Within r2SCAN+rVV10, Bi–K co-substituted SrHfO$_3$ perovskite, 1 Bi + 1 K on Sr sites in a 8-f.u. cell (unstressed, most stable arrangement identified, Pm space group) (remark: not checked against measurements) is found to have a calculated VBM–CBM gap of 4.69 eV.

the reaction Rh(EtCp)(cod)* → Rh(cod)* + (EtCp)* on Rh(111) precovered with 5.7 NH per nm² (1.57 nm² cell, cod: 1,5-cyclooctadiene) was studied in harmonic transition-state theory on rev-vdW-DF2 (remark: this method missed its lab check on clean surfaces' barriers; any barrier to entering the layer is left out; the saddle is mainly another motion than the bond's breaking; may be too fast, as any rise to the separated fragments isn't counted), where its log10 of the unblocked reaction probability per gas-surface encounter at 300 °C (no blocking by the layer) equals -6.6.

A Zn dopant on an Al site paired with an O dopant on a N site in 2H-aluminum nitride (charge +1, spin 1/2, about Cs symmetry, nucleus: N with 4 Al at 1.88 to 1.90 Å, 2.96 Å from the atom with the most spin) was studied in hybrid DFT (HSE06), where its ¹⁴N HFC principal value A$_{ii}$ (lowest in magnitude) equals -0.53 MHz, its ¹⁴N A-tensor eigenvalue of intermediate magnitude equals -0.56 MHz, its A(¹⁴N) principal value (largest in magnitude) equals 7.45 MHz and its core spin-polarisation contribution to the ¹⁴N Fermi contact term equals -2.57 MHz.

The ligand transfer F* + HCOOH → HCOO* + HF, which hands HCOO to a top Al atom (originally bonded to 2 O and 2 F) on amorphous-phase Al$_2$O$_3$, θ(F) = 7.2 nm⁻² (cell area 1.11 nm²) was studied in ωB97M-V//r2SCAN+rVV10 (remark: not checked against measurements; one patch of a glass that a learned potential made; the ligand ends on another atom; the surface is metastable, as it has a lower form), where its reaction energy ΔE = E(separated products) − E(separated reactants) equals 0.01 eV.

Within binary-encounter-Bethe (BEB) theory on G0W0 levels//ωB97X-D3(BJ), gaseous GeCl2Br2 (name: dibromodichlorogermane) (remark: not checked against measurements) is found to have a Maxwellian-averaged ionization rate coefficient at an electron temperature of 2 eV of 3.5e-16 m³/s, a Maxwellian-averaged ionization rate coefficient at an electron temperature of 3 eV of 3.5e-15 m³/s, a Maxwellian-averaged ionization rate coefficient at an electron temperature of 5 eV of 2.5e-14 m³/s and a Maxwellian-averaged ionization rate coefficient at an electron temperature of 10 eV of 1.3e-13 m³/s.

Ti segregated at the fcc Al Σ5 (210)[001] symmetric tilt GB (boundary loaded with 1.12 solute atoms per nm²) was studied in DFT-PBEsol (remark: the same calculation in r2SCAN missed its lab check), where its energy change on moving the solute from its most stable bulk Al site to the most stable segregation site (negative if bound) equals -0.13 eV.

Ir(CH$_2$CHCH$_2$)$_2$(CH$_2$CCH$_2$)* on CH$_3$C-precovered Ir(111), 5.0 CH$_3$C nm⁻² (A = 1.61 nm²) was studied in rev-vdW-DF2 (remark: this method missed its lab check on clean surfaces), where its energy of formation from Ir(s), CH$_4$(g) and H$_2$(g) equals 8.62 eV and its ΔE$_{ads}$ relative to the clean surface (positive = weaker adsorption) equals 1.64 eV.

An ordered alloy with Hf on 1 of 16 Ru sites in Ru (P63/mmc) (neutral Ru15Hf cell of symmetry P-6m2, in tension along [0001], other stresses relaxed) was studied in DFT-PBEsol, where its σ$_{true}$ at 15% tensile strain equals 36.4 GPa and its σ$_{true}$ at 17.5% tensile strain equals 35.3 GPa.

Y on Zr's site next to a vacancy of O in HfZrO4 (Pc) (polar orthorhombic phase, Hf and Zr in alternate (001) planes, charge +2, spin 1/2, on the O site with 1 Hf and 2 Zr at a mean 2.11 Å, about C1 symmetry, nucleus: O with 2 Hf at 2.11 to 2.14 Å, 1 O at 2.30 Å and 1 Y at 2.35 Å, with the most spin) was studied in DD-PBE0 on HSE06 geometries, where its ¹⁷O Fermi contact term equals -51.9 MHz, its ¹⁷O anisotropic hfi parameter (A∥ − a)/2 equals -87.0 MHz, its ¹⁷O quadrupole coupling constant equals -8.98 MHz and its N↑ − N↓ in the atom's Voronoi cell equals 0.551 electrons.

the reaction Ru(EtCp)2* → Ru(cyclo[C(CHCH3)CHCHCHCH])(EtCp)* + H* on Al-terminated RuAl(100) precovered with 6.2 CH3 per nm² (A = 1.61 nm²) was studied in rev-vdW-DF2 (remark: this method missed its lab check on clean surfaces' barriers), where its forward barrier E$_a$,fwd, referenced to the adsorbed reactant equals 1.74 eV and its transition-state level on the energy profile, with the gas-phase reactant as zero equals 0.96 eV.

A Ca dopant on a Si site in 4H-silicon carbide (4H polytype, charge +1, spin 3/2, on the quasi-cubic site of Si, about Cs symmetry, nucleus: C with 3 Si at 1.85 to 1.86 Å and 1 Ca at 2.25 Å, with the most spin, mean of 2 alike) was studied in hybrid DFT (HSE06) (remark: a state with opposed spins is lower; the ground state is unsure), where its carbon-13 contact hyperfine coupling equals 17.2 MHz, its ¹³C anisotropic hyperfine parameter b (A∥ = a + 2b) equals 18.3 MHz, its N↑ − N↓ in the atom's Voronoi cell equals 0.580 electrons, its s-projected spin magnetization within the atom's PAW sphere equals 0.018 electrons and its p-orbital spin population in the atom's PAW sphere equals 0.306 electrons.

Within DD-r2SCAN, the Cu interstitial paired with a Zr dopant on a Hf site in monoclinic hafnia (P2$_1$/c, no. 14) (most stable geometry for each charge state) (remark: the supercell may bias an open shell's anisotropy; not checked against measurements) is found to have a lowest principal value of the elastic dipole tensor for q = +2, E$_F$ = E$_{VBM}$ (positive = expansive) of 1.7 eV, a P$_2$ (principal elastic dipole components ordered P$_1$ ≤ P$_2$ ≤ P$_3$, positive = expansive), q = +2, E$_F$ = E$_{VBM}$ of 10.5 eV and a P$_1$ in the +2 charge state for E$_F$ = E$_v$ (elastic dipole principal values ordered P$_1$ ≥ P$_2$ ≥ P$_3$, positive for dilatation of the crystal) of 14.9 eV.

Within DFT (r2SCAN), an In atom (neighbours O at 2.11, 2.13, 2.16, 2.23, 2.24 and 2.27 Å; nearest metal Ga at 3.03 Å; 5.25 Å from the defect) at an O vacancy (charge +1; the missing O was bonded to 2 Ga and 1 Zn; nearest metals Ga at 1.7 Å, Ga at 2.5 Å, Zn at 2.6 Å, Ga at 2.9 Å and Ga at 3.5 Å) in a-In–Ga–Zn–O with cation ratio In:Ga:Zn = 1:4:1 (remark: not checked against measurements; a learned potential made the glass; it may ionize in a larger cell; this method's Ga and In couplings were 30 to 70% too small in two measured radicals; the isotropic part lacks core polarization; this form is never the stable one in HSE06) is found to have a ¹¹⁵In hyperfine tensor average (A$_{xx}$ + A$_{yy}$ + A$_{zz}$)/3 of 109 MHz, an A$_{min}$(¹¹⁵In) (hyperfine principal value of smallest magnitude) of 107 MHz, a ¹¹⁵In A-tensor principal value (middle by absolute value) of 107 MHz and a principal value of A(¹¹⁵In) with the largest magnitude of 112 MHz.

Within DFT (r2SCAN), an O atom (bonded to 1 Ga and 2 Zn; to 1 Ga and 3 Zn without the defect; 2.91 Å from the defect) at an O vacancy holding one H (charge -1; as H on metal; the missing O was bonded to 2 Ga and 1 Zn; nearest metals Zn at 1.8 Å, Ga at 1.9 Å, Ga at 2.1 Å, Zn at 2.7 Å and Ga at 3.4 Å) in a-Ga-Zn-O (cation ratio Ga:Zn = 1:2) (remark: not checked against measurements; a learned potential made the glass; metals trap two of the electrons, and in HSE06 such forms are almost never as stable as charge +1; without the cell's charged background, about 0.2 eV higher per unit of positive charge; with the core hole its sign may differ) is found to have an O 1s binding energy shift without final-state effects, relative to the O average in the defect-free film of -0.36 eV and an O 1s binding energy shift in the initial-state approximation, relative to the same atom without the defect of -0.27 eV.

Within rev-vdW-DF2//r2SCAN+rVV10, the reaction 1/2 I2(g) → I(surface) on initially bare Si(100), with buckled dimers (p(2×2)), after adsorbing 1.7 I per nm² (1.18 nm² cell) (remark: r2SCAN+rVV10 missed its lab check on metals) is found to have a cumulative average reaction energy up to this coverage, starting from zero of -1.86 eV.

Within LAK on r2SCAN geometries, an O atom (bonded to 3 Ga at 1.86 to 1.94 Å) in a-Ga-Zn-O (cation ratio Ga:Zn = 1:1) (quenched sample no. 4, free of defects) (remark: such values missed their lab check; a learned potential made the glass) is found to have a ¹⁷O quadrupolar coupling constant C_Q of 5.29 MHz.

Within PBEsol + non-self-consistent spin-orbit coupling on rescaled r2SCAN geometries, a freestanding 3.12 nm (111) film of AuAl$_2$ (purple gold) (Fm$\bar{3}$m, no. 225) (27 atomic planes, Al termination top and bottom, bulk-truncated d$_{12}$(Al–Au) = 0.87 Å, 300 K, I ∥ [1$\bar{2}$1]) (remark: not checked against measurements) is found to have a Sharvin conductance per width G$_{Sh}$/W at a Fermi-level offset of -0.2 eV of 22.2 G₀/nm, a Sharvin conductance per width G$_{Sh}$/W at a Fermi-level offset of -0.1 eV of 21.1 G₀/nm, a Sharvin conductance per width G$_{Sh}$/W at a Fermi-level offset of +0.1 eV of 22.0 G₀/nm and a Sharvin conductance per width G$_{Sh}$/W at a Fermi-level offset of +0.2 eV of 19.4 G₀/nm.

a short-circuited TiB$_2$(0001)/Hf$_{0.5}$Zr$_{0.5}$O$_2$(001)/TiB$_2$(0001) capacitor with a polar Pca2_1 film and B-terminated electrodes (monodomain ordered-alloy ferroelectric 8 cation layers thick, AlB$_2$-type TiB$_2$ constrained to its in-plane lattice, abrupt interfaces, polarization with respect to Fm-3m fluorite) was studied in PBEsol on r2SCAN+rVV10 geometries (remark: not checked against measurements), where its out-of-plane electric field E$_z$ inside the film (negative if antiparallel to P) equals 5.5 MV/cm.

C on O's site next to P on Si's site in α-quartz SiO2 (P3221) (in its lowest form at each charge) was studied in DFT (r2SCAN) (remark: the supercell may bias an open shell's anisotropy; not checked against measurements), where its lowest principal value of the elastic dipole tensor for q = +1, E$_F$ = E$_{VBM}$ (positive = expansive) equals -2.3 eV, its P$_2$ (principal elastic dipole components ordered P$_1$ ≤ P$_2$ ≤ P$_3$, positive = expansive), q = +1, E$_F$ = E$_{VBM}$ equals -1.3 eV and its P$_1$ in the +1 charge state for E$_F$ = E$_v$ (elastic dipole principal values ordered P$_1$ ≥ P$_2$ ≥ P$_3$, positive for dilatation of the crystal) equals 3.7 eV.

Within LAK on r2SCAN geometries, an O atom (bonded to 1 Ga and 3 Zn at 1.85 to 2.19 Å) in a-In–Ga–Zn–O with cation ratio In:Ga:Zn = 1:1:4 (quenched sample no. 5, free of defects) (remark: such values missed their lab check; a learned potential made the glass) is found to have a ¹⁷O quadrupolar coupling constant C_Q of -2.90 MHz.

As on O's site in wurtzite BeO (P63mc) (neutral, 1 unpaired electron, averaged over directions) was studied in r2SCAN + T-matrix and Boltzmann transport (remark: this method missed its lab check; leaves out scattering by the defect's spin or reorientation), where its number density of defects degrading the 300 K lattice thermal conductivity by 10% equals 3.5e+18 cm^-3 and its number density of defects degrading the 300 K lattice thermal conductivity by 50% equals 4.1e+19 cm^-3.

Within DFT (r2SCAN), a Zn atom (bonded to 4 O; 3.12 Å from the defect) at interstitial H (charge -1; as H on metal; nearest metals Zn at 1.6 Å, Ga at 2.6 Å, Zn at 2.7 Å, Zn at 3.0 Å and Ga at 3.0 Å) in a-Ga-Zn-O (cation ratio Ga:Zn = 1:5) (remark: not checked against measurements; a learned potential made the glass; usually not the lowest form at this charge; includes a lasting rearrangement of the glass; without the cell's charged background, about 0.2 eV higher per unit of positive charge; with the core hole its sign may differ) is found to have a Zn 1s binding energy shift without final-state effects, relative to the Zn average in the defect-free film of 0.21 eV and a Zn 1s binding energy shift in the initial-state approximation, relative to the same atom without the defect of 0.06 eV.

gaseous V(NtBu)I3 (name: (tert-butylimido)triiodovanadium) was studied in B2GP-PLYP-D3(BJ)//ωB97X-D3(BJ) (remark: not checked against measurements; the double hybrid and the other functionals disagree; spin-contaminated), where its AEA equals 1.52 eV.

Within ωB97M-V/SMD//B3LYP-D4, the first transition state in the aqueous cleavage of the Si-C bond of Si(OH)F2-CH2SiH3 (a cluster model of SiC or SiCO) by NH2O⁻ (3 further explicit waters, etchant at 1 mol/L, associative path; at this point: 2 Si-O bonds form and H transfer) is found to have a Wiberg bond index of the Si–C bond to the leaving group of 0.73, a net atomic charge of the silicon centre from intrinsic atomic orbitals of 1.83 e and a q$_{IAO}$(leaving C) of -1.12 e.